NdSb7Te2 [R-3m] by r2SCAN+rVV10 -> enthalpy of formation -0.31 eV per atom
Tl2ReI6 [Fm-3m, cubic] by r2SCAN+rVV10 -> density 6.70 g/cm^3, cohesive energy of the solid 2.73 eV per atom
Mo3Se2I2 [P1, triclinic] by r2SCAN meta-GGA -> enthalpy of formation -0.51 eV per atom
RbLu2F7 [Pmmn] by HSE06 hybrid DFT -> theoretical smallest direct gap 9.20 eV
FeNiGa2 [Fm-3m, cubic] by r2SCAN meta-GGA -> density 8.66 g/cm^3, cohesive energy of the solid 3.93 eV per atom, DOS(EF) 0.511 per eV per atom
Li2MgI4 [I-4] by r2SCAN+rVV10 -> enthalpy of formation -1.27 eV per atom
Pd6As2Se11 [P1] by r2SCAN meta-GGA -> mean atomic volume 25.0 Å3/atom
Cs2NaAlF6 [Fm-3m, cubic] by r2SCAN meta-GGA -> density 4.49 g/cm^3, cohesive energy of the solid 4.56 eV per atom
EuNiGe [P21/c, monoclinic] by r2SCAN meta-GGA -> largest atomic magnetic moment 6.72 Bohr magnetons, μ_0M_s 1.33 T, absolute spin polarisation at the Fermi level 59 %, energy advantage of parallel spin alignment over the best alternative arrangement 8 meV per magnetic atom
MnVO3F [Cc, monoclinic] by r2SCAN+U -> mean atomic volume 11.1 Å3/atom
MnThTa2O6 [Imm2] by r2SCAN+U -> density 9.60 g/cm^3, E_hull (compound itself excluded from the hull) 104 meV per atom
MnInCl3 [R-3, rhombohedral] by r2SCAN with spin-orbit coupling in second variation -> r2SCAN orbital moment on the atom with the largest magnetic moment 0.001 Bohr magnetons